compound	space group	system	functional	remark	result
Al4Pd5Y	P4/mmm, no. 123	+1.5% [100] uniaxial strain, lateral dimensions fixed	MACE-MPA-0 (machine-learned potential)	-	strain energy 1.581 meV per atom; uniaxial tensile stress (negative in compression) 2.119 GPa
epsilon-Ti2N	P42/mnm	+2.4% biaxial strain in the (100) plane	hybrid DFT (HSE06)	-	strain energy 16.12 meV per atom; direction-averaged in-plane stress σip (positive for tension) 8.738 GPa
MoW3Nb	Fmm2, no. 42	uniaxial strain ε = +3% along [010]	DFT-PBEsol	doubtful	strain energy 13.50 meV per atom
LaZnGeI	R-3m	+1.2% biaxial strain in the (0001) plane	r2SCAN+D3(BJ)	-	strain energy 2.504 meV per atom; direction-averaged in-plane stress σip (positive for tension) 1.171 GPa
B8P6SbAs	Amm2	-3.6% uniaxial strain along [001], other dimensions held	PET-OMAD-S (machine-learned potential)	-	strain energy 13.95 meV per atom; uniaxial tensile stress (negative in compression) -10.05 GPa
LaSn2BiO6	R-3	+0.5% uniaxial strain along [11-20]	PET-OMAD-S (machine-learned potential)	-	strain energy -0.029 meV per atom; uniaxial tensile stress (negative in compression) 0.116 GPa
β′-Cu4Ti	-	+3% (001) biaxial strain	EAM (force field)	-	strain energy 2.217 meV per atom; direction-averaged in-plane stress σip (positive for tension) 0.299 GPa
V5S4	I4/m, no. 87	+1% [001] uniaxial strain, lateral dimensions fixed	PET-OMAD-S (machine-learned potential)	-	strain energy 1.139 meV per atom; uniaxial tensile stress (negative in compression) 2.631 GPa
anatase TiO2	I41/amd	-3% biaxial strain in the (001) plane	PET-OMat-S (machine-learned potential)	-	strain energy 17.30 meV per atom; direction-averaged in-plane stress σip (positive for tension) -7.500 GPa
Pt2MnSc	P4/mmm, no. 123	-2.4% (001) biaxial strain	WC	doubtful	strain energy 15.31 meV per atom
CoPtNiSi3	Pmm2	-1.2% uniaxial strain along [100]	PET-OMat-S (machine-learned potential)	doubtful: it relaxed to a cell whose proportions differ from the given one's by over 8%	strain energy 0.014 meV per atom; uniaxial tensile stress (negative in compression) -0.066 GPa
Ga3Mn2	P-3m1, no. 164	-3.6% (0001) biaxial strain	PET-OMat-S (machine-learned potential)	-	strain energy 28.54 meV per atom; direction-averaged in-plane stress σip (positive for tension) -8.525 GPa
keatite (SiO2)	P43212	-3% uniaxial strain along [110]	Vashishta (force field)	-	strain energy 1.732 meV per atom; uniaxial tensile stress (negative in compression) -1.269 GPa
Ti3Zr5Ni8	I4/mmm, no. 139	+2.25% [100]/[001] shear strain	EAM (force field)	-	strain energy 1.995 meV per atom; tangential stress 1.896 GPa
AgGaSe2O8	C2/m	+1.2% uniaxial strain along [001]	DFT (r2SCAN)	-	strain energy 0.092 meV per atom; uniaxial tensile stress (negative in compression) 0.574 GPa
NiPd2CoFe4	I4/mmm, no. 139	+2.4% (001) biaxial strain	DFT (LDA)	-	strain energy 9.570 meV per atom; direction-averaged in-plane stress σip (positive for tension) 5.432 GPa
bcc niobium	-	+3.6% [110]/[001] shear strain	SCAN	doubtful: the k-mesh, or the interpolation on it, may be too coarse	strain energy 0.995 meV per atom; tangential stress 0.434 GPa
Pt8SeS7	P1, no. 1	uniaxial strain ε = -0.8% along [010]	DFT (r2SCAN)	-	strain energy 0.504 meV per atom; uniaxial tensile stress (negative in compression) -1.122 GPa
Mn3Fe3Co2Ni2	P4mm	-2.25% biaxial strain in the (001) plane, other dimensions held	MEAM (force field)	-	strain energy 14.87 meV per atom; direction-averaged in-plane stress σip (positive for tension) -9.631 GPa
RbKSrCr2O8	R3m	+4.5% biaxial strain in the (0001) plane, other dimensions held	DFT (r2SCAN)	-	strain energy 16.72 meV per atom; direction-averaged in-plane stress σip (positive for tension) 3.429 GPa
SnPt2U	P6_3/mmc, no. 194	+2.4% biaxial (0001) strain at constant perpendicular cell length	hybrid DFT (HSE06)	doubtful	strain energy -11.95 meV per atom; direction-averaged in-plane stress σip (positive for tension) 4.543 GPa
Bi4Sn4RbCs3	Cm, no. 8	-4.5% [001] uniaxial strain, lateral dimensions fixed	DFT-PBEsol	-	strain energy 9.946 meV per atom; uniaxial tensile stress (negative in compression) -1.711 GPa
Cu2NaKTeSe	P-3m1, no. 164	+5.4% [11-20]/[1-100] shear strain	DFT-PBEsol	-	strain energy 6.323 meV per atom; tangential stress 1.663 GPa
Au3Y2Si	Pmm2, no. 25	+1.5% biaxial (100) strain at constant perpendicular cell length	DFT-PBEsol	doubtful	strain energy 9.267 meV per atom
Rh2USi2	I4/mmm, no. 139	+3.6% biaxial (110) strain at constant perpendicular cell length	SevenNet-l3i5 (machine-learned potential)	-	strain energy 42.69 meV per atom; direction-averaged in-plane stress σip (positive for tension) 10.38 GPa
Fe2PtPd4Ni5	Pm	+0.75% biaxial strain in the (001) plane	EAM (force field)	-	strain energy 1.059 meV per atom; direction-averaged in-plane stress σip (positive for tension) 1.768 GPa
Al4Ga4Sb5As3	P3m1, no. 156	-0.75% (11-20) biaxial strain	PET-MAD-S 1.6+D3(BJ) (machine-learned potential)	-	strain energy 1.143 meV per atom; direction-averaged in-plane stress σip (positive for tension) -0.932 GPa
AlCu2Rh2Ti3	Pmm2, no. 25	+2.4% biaxial (001) strain at constant perpendicular cell length	MACE-MPA-0 (machine-learned potential)	-	strain energy 13.66 meV per atom; direction-averaged in-plane stress σip (positive for tension) 5.826 GPa
NbHf3CN3	Amm2, no. 38	-1.5% biaxial (001) strain at constant perpendicular cell length	DFT (r2SCAN)	doubtful	strain energy 12.37 meV per atom
Yb2AgAuIn4	Amm2	+3% uniaxial strain along [010], other dimensions held	DFT (r2SCAN)	-	strain energy 6.885 meV per atom; uniaxial tensile stress (negative in compression) 3.132 GPa
ZnNi2Y2	Immm, no. 71	+0.75% [100]/[010] shear strain	PET-OMat-S (machine-learned potential)	-	strain energy 0.161 meV per atom; tangential stress 0.374 GPa
Ni2Pd2TiZr2As4	Pm, no. 6	+3% (001) biaxial strain	PET-OMat-S+D3(BJ) (machine-learned potential)	-	strain energy 20.27 meV per atom; direction-averaged in-plane stress σip (positive for tension) 6.344 GPa